Simulation summary

- MgCo4Al8 (I4/mmm): r2SCAN meta-GGA elastic stiffness C11 270 GPa, elastic stiffness C12 75.2 GPa, elastic stiffness C13 63.5 GPa, elastic stiffness C33 255 GPa, elastic stiffness C44 64.4 GPa, elastic stiffness C66 77.6 GPa
- In2SnTe4 (I-4): r2SCAN+rVV10 (remark: elastically unstable) elastic stiffness C11 57.0 GPa, elastic stiffness C12 18.7 GPa, elastic stiffness C13 15.7 GPa, elastic stiffness C33 14.7 GPa, elastic stiffness C44 10.3 GPa, elastic stiffness C66 -6.2 GPa
- CaYAgSe3 (P21/m): r2SCAN+rVV10 elastic stiffness C11 65.1 GPa, elastic stiffness C12 27.8 GPa, elastic stiffness C13 50.7 GPa, elastic stiffness C22 112 GPa, elastic stiffness C23 40.4 GPa, elastic stiffness C33 70.4 GPa
- Sc4NbRh5 (P4/mmm): r2SCAN meta-GGA elastic stiffness C11 216 GPa, elastic stiffness C12 100 GPa, elastic stiffness C13 144 GPa, elastic stiffness C33 200 GPa, elastic stiffness C44 60.2 GPa, elastic stiffness C66 54.8 GPa
- ScTaS4 (P2/m): r2SCAN+rVV10 elastic stiffness C11 143 GPa, elastic stiffness C12 27.9 GPa, elastic stiffness C13 9.2 GPa, elastic stiffness C22 149 GPa, elastic stiffness C23 8.1 GPa, elastic stiffness C33 40.0 GPa
- ScSbTe (Pnma): r2SCAN+rVV10 elastic stiffness C44 39.2 GPa, elastic stiffness C55 39.1 GPa, elastic stiffness C66 62.4 GPa
- Ti2MnB2 (P4/mbm): r2SCAN meta-GGA elastic stiffness C11 481 GPa, elastic stiffness C12 121 GPa, elastic stiffness C13 127 GPa, elastic stiffness C33 438 GPa, elastic stiffness C44 220 GPa, elastic stiffness C66 207 GPa
- Al2Se3 (I41md): r2SCAN+rVV10 elastic stiffness C11 75.6 GPa, elastic stiffness C12 13.4 GPa, elastic stiffness C13 12.0 GPa, elastic stiffness C33 47.4 GPa, elastic stiffness C44 21.0 GPa, elastic stiffness C66 7.4 GPa
- Cu3Ga3SiSe8 (P-4): r2SCAN meta-GGA elastic stiffness C11 84.2 GPa, elastic stiffness C12 39.7 GPa, elastic stiffness C13 47.8 GPa, elastic stiffness C33 83.5 GPa, elastic stiffness C44 43.2 GPa, elastic stiffness C66 37.7 GPa
- KBiO2 (C2/c): r2SCAN meta-GGA elastic stiffness C11 63.3 GPa, elastic stiffness C12 15.5 GPa, elastic stiffness C13 35.1 GPa, elastic stiffness C22 31.9 GPa, elastic stiffness C23 20.8 GPa, elastic stiffness C33 102 GPa
- Mg2IrGa (P63/mmc): r2SCAN meta-GGA elastic stiffness C11 194 GPa, elastic stiffness C12 107 GPa, elastic stiffness C13 61.7 GPa, elastic stiffness C33 129 GPa, elastic stiffness C44 40.5 GPa
- Sr6CdHf(BO3)6 (R-3): r2SCAN meta-GGA elastic stiffness C11 120 GPa, elastic stiffness C12 42.6 GPa, elastic stiffness C13 56.5 GPa, elastic stiffness C33 174 GPa, elastic stiffness C44 47.1 GPa, elastic stiffness C14 -1.4 GPa
- Li5NbO5 (C2/m): r2SCAN meta-GGA elastic stiffness C46 9.9 GPa
- Ag5(PO4)F2 (Amm2): r2SCAN meta-GGA (remark: elastically unstable) elastic stiffness C11 135 GPa, elastic stiffness C12 61.8 GPa, elastic stiffness C13 74.4 GPa, elastic stiffness C22 76.8 GPa, elastic stiffness C23 58.8 GPa, elastic stiffness C33 98.2 GPa
- Sc6As3SeS2 (C2/m): r2SCAN meta-GGA elastic stiffness C11 203 GPa, elastic stiffness C12 36.1 GPa, elastic stiffness C13 38.1 GPa, elastic stiffness C22 174 GPa, elastic stiffness C23 71.2 GPa, elastic stiffness C33 169 GPa
- C16H48Si8 (P-1): r2SCAN+rVV10 elastic stiffness C44 3.2 GPa, elastic stiffness C55 3.2 GPa, elastic stiffness C66 4.8 GPa, elastic stiffness C14 0.3 GPa, elastic stiffness C15 0.1 GPa, elastic stiffness C16 0.5 GPa
- RbPO3 (P21/c): r2SCAN meta-GGA elastic stiffness C46 1.2 GPa
- YFe2Al (Pmma): r2SCAN meta-GGA elastic stiffness C44 68.3 GPa, elastic stiffness C55 25.6 GPa, elastic stiffness C66 85.4 GPa
- Ba3Sn4Ge2 (C2/m): r2SCAN meta-GGA elastic stiffness C44 43.0 GPa, elastic stiffness C55 27.0 GPa, elastic stiffness C66 17.0 GPa, elastic stiffness C15 -17.7 GPa, elastic stiffness C25 6.0 GPa, elastic stiffness C35 1.8 GPa
- ScAuGa5 (P4/mmm): r2SCAN meta-GGA elastic stiffness C11 128 GPa, elastic stiffness C12 46.0 GPa, elastic stiffness C13 73.6 GPa, elastic stiffness C33 125 GPa, elastic stiffness C44 11.4 GPa, elastic stiffness C66 19.5 GPa
- CaMgPtGa (Cmc21): r2SCAN meta-GGA elastic stiffness C44 26.3 GPa, elastic stiffness C55 53.1 GPa, elastic stiffness C66 29.4 GPa
- Ca3P2F (C2/c): r2SCAN meta-GGA elastic stiffness C44 22.1 GPa, elastic stiffness C55 34.2 GPa, elastic stiffness C66 24.1 GPa, elastic stiffness C15 -9.2 GPa, elastic stiffness C25 -0.5 GPa, elastic stiffness C35 -0.6 GPa
- TlGeS2 (Pnma): r2SCAN+rVV10 elastic stiffness C44 6.7 GPa, elastic stiffness C55 9.5 GPa, elastic stiffness C66 9.6 GPa
- Cs4FeSbCl12 (P4/mmm): r2SCAN+U+rVV10 elastic stiffness C11 28.3 GPa, elastic stiffness C12 6.8 GPa, elastic stiffness C13 10.6 GPa, elastic stiffness C33 20.3 GPa, elastic stiffness C44 10.0 GPa, elastic stiffness C66 6.4 GPa